DFT results

A free-standing 2D crystal of InS (indium(II) sulfide) (uniaxially strained in-plane by -0.75%, normal to a shortest lattice vector) was studied in GGA-PBE, where its IP equals 6.35 eV.
Within GGA-PBE, MgZnO2 in Pm (biaxial ε∥ = +1%, (010) plane) is found to have an a-axis length of 5.750 Å, a lattice parameter b of 3.269 Å, a c-axis length of 10.56 Å, a density of 4.071 g cm⁻³, an average nearest-neighbor distance of 1.998 Å and a minimum first-shell distance around Zn of 2.006 Å.